Calculated properties

DFT-LDA run on post-perovskite MgGeO3 [Cmcm], C substituting for O (4-fold site), 1 in 30 (remark: doubtful: it includes the strain energy of another functional's geometry) finished: substitution energy = 9.29 eV
PET-MAD-S 1.6 (machine-learned potential) run on Mg₂Y₃In [P3̄m1, No. 164] finished: elastic constant C44 = 24.65 GPa, Poisson's ratio (Hill average) = 0.255, longitudinal speed of sound in a polycrystal = 4.484 km/s, transverse speed of sound in a polycrystal = 2.573 km/s, elastic Debye temperature = 283.3 K